DFT results

## K2PuCl6 (C2/m), (110) surface, 17.6 Å film
HSE06 results
theoretical E_g: 3.05 eV

## Ag₂ZnSiS₄ (C2)
HSE06 results
theoretical E_g: 2.78 eV
expt.: Ag2ZnSiS4 (monoclinic, Pc): band gap 3.28 eV (direct)

## Rb2SrZn2Se3S (Cm)
WC results
theoretical E_g: 1.55 eV

## Rh7Ni2 (P-31m), (10-10) surface, 7.9 Å film
HSE06 results
theoretical E_g: 0.00 eV

## CoVO₄ (100) surface (C2/m), t_film = 5.5 Å
r2SCAN+rVV10 results
theoretical E_g: 1.05 eV

## MgCdS₂ (010) surface (Pmc2₁), t_film = 21.1 Å
HISS results
theoretical E_g: 3.73 eV

## YRhZn₂Cd₂ (Imm2)
HSE06 results
theoretical E_g: 0.22 eV

## Ti6GaC (R-3), (11-20) surface, 3.9 Å film
HSE06 results
theoretical E_g: 0.00 eV

## V₅Mo₂, (100)-cut slab, roughly 9 Å in thickness, a {332} face of the cubic parent, outermost vanadium substituted with tantalum
HISS results
theoretical E_g: 0.00 eV

## V₃Mn₂ReCo₃Pt₃ (P-1)
r²SCAN results
remark: doubtful
theoretical E_g: 0.00 eV

## BaIrNiCu (11-20) surface (R3m), t_film = 8.4 Å
optB86b-vdW results
theoretical E_g: 0.00 eV

## Sn₃BiTe₄ (10-10) surface (R-3m), t_film = 4.0 Å
HSE06 results
theoretical E_g: 0.00 eV